Computed values

* free-standing (111) slab of polar orthorhombic (Pca21) ZrO2 with 4 cation layers, polar axis along c, clean surfaces: r2SCAN+rVV10 (remark: not checked against measurements) effective coordination number in cation layer 1 (counted from the polarization's positive face) 5.4, effective coordination number in cation layer 2 (counted from the polarization's positive face) 6.7, effective coordination number in cation layer 3 (counted from the polarization's positive face) 6.6, effective coordination number in cation layer 4 (counted from the polarization's positive face) 5.6
* freestanding (100)-oriented nonpolar Pbcn HfO2 thin film with a thickness of 6 cation layers, hkl for a 4.9 × 5.7 × 5.2 Å cell, ε_biax = +3%, bare: r2SCAN+rVV10 (remark: not checked against measurements) effective coordination number in cation layer 1 (counted from the surface, mean of both faces) 4.5, effective coordination number in cation layer 2 (counted from the surface, mean of both faces) 6.0, effective coordination number in cation layer 3 (counted from the surface, mean of both faces) 5.9